First-principles data

Formula & Space group & Functional & Remark & Heat of formation [eV per atom] & expt. \\
\hline
MgCdAlGa$_3$S$_8$ & R3m & LDA & - & -0.9 & - \\
HfZrO$_4$ & I$\bar{4}$m2 & r2SCAN & doubtful: it includes the strain energy of another functional's geometry & -3.7 & - \\
SiO$_2$ & I$\bar{4}$ & r2SCAN+D3(BJ) & doubtful: it includes the strain energy of another functional's geometry & -3.0 & SiO2 (phase not stated): formation enthalpy -911 kJ/mol \\
RbAgS & P4/nmm & RPBE & - & -0.7 & - \\
NbTiSi2 & P-6m2 & PBE & - & -0.4 & - \\
YScIn$_2$N$_4$ & P$\bar{1}$ & SevenNet-l3i5 (machine-learned potential) & - & -0.8 & - \\
1201-type Sr$_2$CuTlO$_5$ & - & MACE-MPA-0 (machine-learned potential) & - & -1.7 & - \\
H$_2$TiTeO$_6$ & R$\bar{3}$ & PBE & - & -1.3 & - \\
Li$_2$RhGa & F$\bar{4}$3m & PET-MAD-S 1.6 (machine-learned potential) & - & -0.5 & - \\
MoAl2 & Fm-3m & SevenNet-l3i5 (machine-learned potential) & - & 0.5 & - \\
Ta2Nb3P5 & P-6m2 & PET-MAD-S 1.6 (machine-learned potential) & - & -1.1 & - \\
PbGe$_7$ & P3m1 & PET-OMAD-S (machine-learned potential) & - & 0.1 & - \\